Computed values

Calculations on BiPdF6 (space group Fm-3m) with r²SCAN yield a states at the Fermi level per eV per atom of its element (Bi 6s) of 0.033, a states at the Fermi level per eV per atom of its element (Bi 6p) of 0.046, a states at the Fermi level per eV per atom of its element (Pd 4d) of 0.89 and a states at the Fermi level per eV per atom of its element (F 2p) of 0.10.
With r²SCAN, we obtain for Ti2Pd9Pt (space group P4/mmm) a states at the Fermi level per eV per atom of its element (Ti 3d) of 0.63, a states at the Fermi level per eV per atom of its element (Pd 4d) of 0.52 and a states at the Fermi level per eV per atom of its element (Pt 5d) of 1.21.
Calculations on Au1 Ca4 Mg1 (space group C2/c, monoclinic) with r²SCAN yield a states at the Fermi level per eV per atom of its element (Ca 3d) of 0.68 and a states at the Fermi level per eV per atom of its element (Au 5d) of 0.038.
With r²SCAN, we obtain for Y4ZrRh3 (space group I4/mcm) a states at the Fermi level per eV per atom of its element (Y 4d) of 0.93, a states at the Fermi level per eV per atom of its element (Zr 4d) of 1.27 and a states at the Fermi level per eV per atom of its element (Rh 4d) of 0.33.
Calculations on Os2 U2 Zn1 (space group Immm, orthorhombic) with r²SCAN yield a states at the Fermi level per eV per atom of its element (U 6d) of 0.45, a states at the Fermi level per eV per atom of its element (U 5f) of 2.38, a states at the Fermi level per eV per atom of its element (Os 5d) of 0.27 and a states at the Fermi level per eV per atom of its element (Zn 3d) of 0.021.
Calculations on La2Ru2Cu (space group C2/c) with r²SCAN yield a states at the Fermi level per eV per atom of its element (La 5d) of 0.45, a states at the Fermi level per eV per atom of its element (La 4f) of 0.053, a states at the Fermi level per eV per atom of its element (Ru 4d) of 0.68 and a states at the Fermi level per eV per atom of its element (Cu 3d) of 0.098.
Calculations on Pd1 Ta2 (space group Fmmm, orthorhombic) with r²SCAN yield a states at the Fermi level per eV per atom of its element (Ta 5d) of 0.82 and a states at the Fermi level per eV per atom of its element (Pd 4d) of 0.24.
Calculations on ThCr2Si2-type BaPd2As2 with r²SCAN yield a states at the Fermi level per eV per atom of its element (Ba 5d) of 0.34, a states at the Fermi level per eV per atom of its element (Pd 4d) of 0.36, a states at the Fermi level per eV per atom of its element (As 4s) of 0.040 and a states at the Fermi level per eV per atom of its element (As 4p) of 0.43.
With r²SCAN, we obtain for YMg6Al (space group Amm2) a states at the Fermi level per eV per atom of its element (Y 4d) of 1.39 and a states at the Fermi level per eV per atom of its element (Al 3p) of 0.55.
With r2SCAN+rVV10, we obtain for Ru2 Ta1 Te6 (space group C2/m, monoclinic) a states at the Fermi level per eV per atom of its element (Ru 4d) of 0.88, a states at the Fermi level per eV per atom of its element (Ta 5d) of 0.76, a states at the Fermi level per eV per atom of its element (Te 5s) of 0.009 and a states at the Fermi level per eV per atom of its element (Te 5p) of 0.43.
With r²SCAN, we obtain for PuGa6 (space group P4/nbm) a states at the Fermi level per eV per atom of its element (Pu 6d) of 0.40, a states at the Fermi level per eV per atom of its element (Pu 5f) of 1.65, a states at the Fermi level per eV per atom of its element (Ga 4s) of 0.025 and a states at the Fermi level per eV per atom of its element (Ga 4p) of 0.13.
With r²SCAN, we obtain for B2 Ga1 Ni8 (space group C2/m, monoclinic) a states at the Fermi level per eV per atom of its element (Ni 3d) of 0.66, a states at the Fermi level per eV per atom of its element (Ga 4s) of 0.053, a states at the Fermi level per eV per atom of its element (Ga 4p) of 0.21 and a states at the Fermi level per eV per atom of its element (B 2p) of 0.17.